{"compound": "Rh2Al2Si", "space_group": "P-3m1", "method": "HSE", "computed electronic band gap [eV]": 0.00}
{"compound": "orthorhombic Cd3Hg2Te5(100) surface", "space_group": "Imm2, No. 44", "system": "9.2 Å film", "method": "r2SCAN+D3(BJ)", "computed electronic band gap [eV]": 1.38}
{"compound": "CdGa4Bi4S", "space_group": "R3m", "method": "HISS", "computed electronic band gap [eV]": 0.00}
{"compound": "trigonal Ga2AlAs3(10-10) surface", "space_group": "P31m, No. 157", "system": "18.0 Å film", "method": "r²SCAN", "computed electronic band gap [eV]": 1.44}
{"compound": "orthorhombic Y3C", "space_group": "Immm, No. 71", "method": "HSEsol", "computed electronic band gap [eV]": 0.00}
{"compound": "hexagonal YCuIn(10-10) surface", "space_group": "P-62m, No. 189", "system": "6.4 Å film", "method": "HISS", "computed electronic band gap [eV]": 0.00}
{"compound": "tetragonal LaMn2GeSi", "space_group": "I4mm, No. 107", "method": "HSE", "computed electronic band gap [eV]": 0.00}
{"compound": "orthorhombic Au6Ag5Ge(001) surface", "space_group": "Immm, No. 71", "system": "12.2 Å film", "method": "r²SCAN", "computed electronic band gap [eV]": 0.00}
{"compound": "triclinic Mn5Os", "space_group": "P1, No. 1", "method": "r²SCAN", "computed electronic band gap [eV]": 0.00}
{"compound": "Ta6Zn7", "space_group": "R-3m", "system": "(10-11) surface, 8.5 Å film", "method": "GGA-PBEsol", "computed electronic band gap [eV]": 0.00}
{"compound": "Pd6NiAl2", "system": "(001) film, about 12 Å thick ({110} on the underlying tetragonal axes)", "method": "HSE", "computed electronic band gap [eV]": 0.00}
{"compound": "Heusler ScPd2Sn(110) surface", "system": "9.2 Å film", "method": "HSE", "computed electronic band gap [eV]": 0.00, "experiment": "bulk ScPd2Sn (BiF3 type, Fm-3m): band gap = 0 eV (a metal, no gap)"}